Computed values

compound & method & C-H distance in the transition state (breaking bond) [Å] & magnitude of the transition state's imaginary frequency (rigid slab) [cm-1] & net Bader charge on the adsorbate in the transition state [e] & zero-point correction to the forward barrier [eV] \\
\hline
the reaction CH3OH* → CH2OH* + H* on Al-terminated θ-CuAl2(001) & rev-vdW-DF2 & 1.48 & 1189 & -1.01 & -0.19 \\